An In atom (bonded to 5 O; 3.35 Å from the defect) at an O vacancy (charge 0; the missing O was bonded to 4 Zn; nearest metals Zn at 1.5 Å, Zn at 1.8 Å, Zn at 2.0 Å, Zn at 2.4 Å and Zn at 3.2 Å) in amorphous InZnO_x (In/Zn = 1/5) was studied in LAK on r2SCAN geometries (remark: such values missed their lab check, which had only other elements; a learned potential made the glass), where its nuclear quadrupole interaction constant C_Q(¹¹⁵In) equals 125 MHz. Within RPBE//rev-vdW-DF2, the reaction AlI2* → AlI* + I* on Al-terminated γ-TiAl(110) (remark: this method puts whole depositions too far uphill) is found to have a reaction energy relative to isolated adsorbed species, without coadsorbate interactions of 0.13 eV. [Cu(H2NSO3)(H2O)3] (solvent: water) (roughly tetrahedral, singlet, ligand bound by 1 amide N; ligand, in any protonation state: sulfamate) was studied in ωB97M-V/SMD//B3LYP-D4 with no outer waters, where its HOMO energy equals -8.474 eV, its lowest unoccupied molecular orbital (LUMO) energy (state may be diffuse) equals 0.513 eV, its implicit solvation energy equals -148.8 kJ/mol and its electric dipole moment (μ) equals 14.45 D. Within RPBE, V_HfV_Al in orthorhombic Al1 Hf1 (No. 63) (remark: not checked against measurements) is found to have an E_bind (positive = bound) for Al vacancy and Hf vacancy of 0.57 eV. an isolated pair of neutral Li atoms (lowest electronic state found, spin-unrestricted) was studied in scalar-relativistic r2SCAN, where its excess of α over β electrons at an interatomic distance of 1.2 Å equals 2, its excess of α over β electrons at an interatomic distance of 1.3 Å equals 2, its excess of α over β electrons at an interatomic distance of 1.4 Å equals 0.00, its excess of α over β electrons at an interatomic distance of 1.5 Å equals 0.00, its excess of α over β electrons at an interatomic distance of 1.6 Å equals 0.00 and its excess of α over β electrons at an interatomic distance of 1.8 Å equals 0.00. Within optB88-vdW//rev-vdW-DF2, the reaction CH3CH2CH2CH* → CH3CH2CH2C* + H* on Sc/Si-terminated ScSi(010) (axes c < a < b) (remark: the same calculation in rev-vdW-DF2 missed its lab check; the program warned about an electronic state) is found to have an intrinsic activation energy of the surface step, from the adsorbed reactant of 0.86 eV. The reaction O-[C3H9Si]* + MoO2Cl2 → O-MoO2Cl* + [C3H9Si]Cl at a full inhibitor layer of (dimethylamino)trimethylsilane (bound by SiMe3(NMe2) + H* → SiC3H9* + C2H7N; 3.4 per nm²), less one molecule per cell, on a-InGaZnO4 (6.9 OH/nm²) (supercell area 1.16 nm², p_gas = 10 Pa) was studied in transition-state theory on r2SCAN+rVV10 (remark: not checked against measurements; an unconfirmed saddle; one patch of a glass that a learned potential made; other bonds change too; the slab has a lower form; with estimated vibrations), where its log10 of the pre-exponential factor for the reaction from the adsorbed state in s⁻¹ at 400 °C equals 13.2 and its log10 k_fwd (k_fwd in s⁻¹, adsorbed reactant) at 400 °C equals -0.6. the product complex of the gas-phase ligand exchange Rh(acac)(cod) + SiH2Cl2 → Rh(cod)Cl + SiH2ClOC(CH3)(CHC(CH3)(O)) (singlet; acac: acetylacetonate, cod: 1,5-cyclooctadiene) was studied in PBE0-D3(BJ)//ωB97X-D3(BJ) (remark: not checked against measurements), where its enthalpy minus the summed enthalpies of the isolated reactants, all at 298 K equals -43.0 kJ/mol. Within LDA, rock salt AlN with Ge on 6.25% of the cation sites and compensating vacancies on 2.08% of the cation sites (stress-free, one quasi-random Al44Ge3N48 cell) (remark: the same calculation in HSE06 missed its lab check) is found to have a computed bandgap (counting any defect levels) of 3.18 eV. A Cu substitutional on Ga (CuGa) in β-Ga2O3 (No. 12) (charge +1, spin 3/2, on the Ga site with 6 O at a mean 2.00 Å, about Cs symmetry, nucleus: O with 3 Ga at 1.89 to 2.04 Å, 3.24 Å from the atom with the most spin) was studied in PBEsol on HSE06 geometries (remark: not a gapped ground state in this method), where its ¹⁷O Fermi contact term equals -11.8 MHz, its A_dip(¹⁷O) (A∥ = A_iso + 2A_dip) equals -16.1 MHz, its electric quadrupole interaction constant eQV_zz/h of O-17 equals -0.45 MHz and its net spin within the atom's Voronoi cell equals 0.301 electrons. wurtzite-type GaN ((0001)-oriented film, -1% biaxial strain) was studied in r2SCAN (remark: not checked against measurements), where its longitudinal acoustic velocity along c (open circuit) equals 8.27 km/s. Within r2SCAN+rVV10, N adatom on clean Al(111) (0.91/nm² coverage) (remark: some Bader basins are ill defined) is found to have a Q_Bader(adsorbate), net of -2.38 e. Within HSE06, wurtzite AlN with Sr on 25% of the cation sites and Ti on 25% of the cation sites (stress-free, one quasi-random Al24Sr12Ti12N48 cell) (remark: the same calculation in r2SCAN+rVV10 missed its lab check) is found to have an ε∞ perpendicular to c of 5.28 and an ε∞ parallel to c of 5.34. Within r2SCAN on HSE06 geometries, a defect pair of a F substitutional on O and a B substitutional on Si (FO–BSi) in quartz (SiO2) (No. 154) (charge -1, spin 1/2, about C1 symmetry, nucleus: O with 2 Si at 1.60 to 1.65 Å, 1.65 Å from the atom with the most spin, the higher in isotropic coupling's size of 2 such) (remark: this charge is never the stable one; in a test radical the isotropic part was over 25% off the all-electron value) is found to have a ¹⁷O Fermi contact term of -62.1 MHz and an A_dip(¹⁷O) (A∥ = A_iso + 2A_dip) of -5.38 MHz. Within rev-vdW-DF2//r2SCAN+rVV10, the reaction O-H* + MoF6 → O-MoF5* + HF (with that O pulled off the surface) on a-HfO2 (6.7 OH/nm²) (supercell area of 1.19 nm²) (remark: r2SCAN+rVV10 missed its lab check on barriers; a higher saddle may lie on the way; a lower path may exist; one patch of a glass that a learned potential made; other bonds change too) is found to have a transition-state level, with the zero of energy at the separated reactants of -1.18 eV. Within HSE06 (partly with r2SCAN force constants) + T-matrix and Boltzmann transport, a Br substitutional on O (BrO) in corundum (Al2O3) (+1 charge state, 1 × 10²⁰ defects per cm³, excluding scattering by free carriers, isotropic average) (remark: the same calculation in r2SCAN missed its lab check on dopants that give free carriers; the defect's scattering is probably a little low) is found to have a κL at 200 K of 44.2 W/m-K, a κL at 400 K of 20.5 W/m-K and a κL at 600 K of 14.1 W/m-K. Within r2SCAN ΔSCF on r2SCAN+rVV10 geometries, a surface Rh atom (bonded to H and 9 Rh; level with the adsorbate-free surface's top heavy atom; one of 3 alike) beside adsorbed atomic H on bare (111)-oriented rhodium surface (adsorption density 1.01 nm⁻²) is found to have a Rh 3d5/2 binding energy (referenced to the Fermi level, calibrated to one measured line) of 306.81 eV, a rhodium 3d5/2 core-electron binding energy shift (ΔCEBE) from the same level in the substrate of -0.41 eV, a Rh 3d5/2 CLS in the initial-state approximation, relative to the substrate peak of -0.46 eV and a ΔBE_final(Rh 3d5/2) vs. substrate peak of 0.05 eV. Within PBEsol, KTaO3 with the perovskite structure ((001) thin film at a biaxial misfit strain of +2%, Amm2 symmetry, a ≤ b in pseudocubic notation) (remark: the same calculation in r2SCAN+rVV10 missed its lab check; the cell is polar, so this may be a frozen ferroelectric's response; r2SCAN+rVV10 missed a lab check of how strain shifts anatase's soft mode; the soft mode is very sensitive to the pseudopotentials) is found to have a soft phonon frequency for polarization along a of 191 cm-1, a b-axis soft-mode frequency of 191 cm-1, a soft-mode frequency (E ∥ c) of 159 cm-1, a proportion of the ionic dielectric response along a arising from the soft phonon of 0.52, a ratio of the soft-mode dielectric strength to the ionic permittivity along b of 0.52 and a relative contribution of the soft mode to the lattice dielectric constant along c of 0.14. the reaction SF3Cl(g) + e⁻ → SF3⁺(g) + Cl(g) + 2e⁻ was studied in ωB97M-V//ωB97X-D3(BJ) (remark: not checked against measurements), where its thermodynamic threshold (T = 0 K) equals 10.67 eV. Within scalar-relativistic r2SCAN, an isolated pair of neutral O and Fe atoms (lowest electronic state found, spin-unrestricted) is found to have an expectation value of the total spin-squared operator S² at r = 0.9 Å of 0.00, an expectation value of the total spin-squared operator S² at r = 1 Å of 0.00, an expectation value of the total spin-squared operator S² at r = 1.1 Å of 6.00, an expectation value of the total spin-squared operator S² at r = 1.2 Å of 6.01, an expectation value of the total spin-squared operator S² at r = 1.3 Å of 6.01 and an expectation value of the total spin-squared operator S² at r = 1.4 Å of 6.01. the cleavage of the B–F bond of [B(OH)2F-F]⁻ by OH⁻ in water (3 extra explicit H2O, [etchant] = 1 M, dissociative mechanism) was studied in r2SCAN-D4/SMD//B3LYP-D4 (remark: this method missed its lab check; continuum solvation is poor at so high a charge), where its effective activation Gibbs energy at 25 °C (maximum rise above the lowest preceding minimum, reactants included) equals 64.3 kJ/mol and its log10(k_Eyring/s⁻¹) per bond at 25 °C with 1 mol/L etchant equals 1.5. Within scalar-relativistic Hartree-Fock, a neutral W atom interacting with a neutral Tl atom in vacuum (lowest potential curve found, separated-atom asymptote set to zero) (remark: not checked against measurements; lacks spin-orbit coupling, which matters here) is found to have an energy relative to the separated atoms at R = 1.2 Å of 145.3 eV, an energy relative to the separated atoms at R = 1.3 Å of 98.06 eV, an energy relative to the separated atoms at R = 1.4 Å of 67.13 eV, an energy relative to the separated atoms at R = 1.5 Å of 45.94 eV, an energy relative to the separated atoms at R = 1.6 Å of 31.67 eV and an energy relative to the separated atoms at R = 1.8 Å of 15.15 eV. Within transition-state theory on r2SCAN+rVV10, the reaction SiCl2(g) + Cl* → SiCl3* (insertion in a surface bond) at a surface Si atom on Si(001)-2x1:Cl containing one C atom in the subsurface position right below the reaction site (surface supercell of 2.36 nm²) (remark: not checked against measurements) is found to have a log10[k(800 °C)/s⁻¹], starting from the adsorbed state of 10.0. gaseous RuF2(OH) (name: difluoro(hydroxo)ruthenium) was studied in ωB97M-V//ωB97X-D3(BJ) (remark: not checked against measurements; a ground state's spin is unsure; not a one-electron transition, so may not be a spectrum's first strong band), where its negative-ion vertical detachment energy equals 3.18 eV.